| Crystal | Symmetry | System | Functional | Remark | Formation energy (E$_{F}$ = E$_{g}$/2) [eV] |
|---|---|---|---|---|---|
| CuAl3As2Se2 | P-4m2 | As on Se's site, in the growth that favours it most | r2SCAN with HSE06 band edges | - | 0.51 |
| BiSr$_{4}$I$_{5}$ | C2/m | interstitial H (H$_{\mathrm{i}}$), at the chemical potential limit most favorable to the defect | r2SCAN+rVV10 with HSE06 band edges | further charges may be stable | 1.17 |
| CdBeGe$_{2}$P$_{4}$ | I-4 | Li at the Cd position (Li$_{\mathrm{Cd}}$), at the chemical potential limit most favorable to the defect | r2SCAN with HSE06 band edges | - | 0.34 |
| PdSeO$_{3}$ | C2/m | O-site vacancy (V$_{\mathrm{O}}$), 8j, frac. coords. 0.22 0.31 0.71, atomic μ fixed by the host's decomposition phases | r2SCAN+rVV10 with HSE06 band edges | further charges may be stable | 0.74 |
| thortveitite-type In$_{2}$Si$_{2}$O$_{7}$ | - | In-site vacancy (V$_{\mathrm{In}}$), at the chemical potential limit most favorable to the defect | r2SCAN with HSE06 band edges | - | 5.79 |
| 1T-HfSe2 | P-3m1 | interstitial H, in the growth that favours it most | r2SCAN+rVV10 with HSE06 band edges | - | 1.47 |
| Mo$_{2}$Zn$_{3}$O$_{9}$ | P2$_{1}$/m | Cl at the O position (Cl$_{\mathrm{O}}$), 2e site, x = 0.58, y = 0.25, z = 0.16, in the growth limit that most favours the defect | r2SCAN with HSE06 band edges | further charges may be stable | 1.20 |
| ZnCd$_{4}$S$_{5}$ | R3m | interstitial H (H$_{\mathrm{i}}$), at the chemical potential limit most favorable to the defect | r2SCAN with HSE06 band edges | - | 1.26 |
| InAlSb2 | I-42d | O on Sb's site, in the growth that favours it most | r2SCAN+rVV10 with HSE06 band edges | further charges may be stable | 2.74 |
| MgB$_{9}$N | R-3m | N-site vacancy (V$_{\mathrm{N}}$), at the chemical potential limit most favorable to the defect | r2SCAN with HSE06 band edges | further charges may be stable | 1.72 |
| BaMgAsF | P4/nmm | F on As's site, in the growth that favours it most | r2SCAN with HSE06 band edges | further charges may be stable | 1.33 |
| orthorhombic Sr$_{2}$Si | - | Li at the Sr position (Li$_{\mathrm{Sr}}$), Wyckoff position 4c at (0.15, 0.25, 0.58), growth conditions giving the defect its lowest formation energy | r2SCAN with HSE06 band edges | - | 0.65 |
| La$_{2}$SiO$_{4}$Se | Pbcm | P at the Si position (P$_{\mathrm{Si}}$), at the chemical potential limit most favorable to the defect | r2SCAN with HSE06 band edges | - | 1.01 |
| C15H15NO8 | P-1 | C vacancy, site 2i at 0.33 0.38 0.08, in equilibrium with the phases into which the crystal would decompose | r2SCAN+rVV10 with HSE06 band edges | - | 0.23 |
| In$_{2}$AsP | I-42d | P interstitial (P$_{\mathrm{i}}$), at the chemical potential limit most favorable to the defect | r2SCAN+rVV10 with HSE06 band edges | - | 2.54 |
| SrSbS$_{2}$F | P-1 | Sr on the Sb site (Sr$_{\mathrm{Sb}}$), 2i site, fractional coordinates 0.27, 0.6, 0.63, growth regime where this defect forms most readily | r2SCAN+rVV10 with HSE06 band edges | - | 0.68 |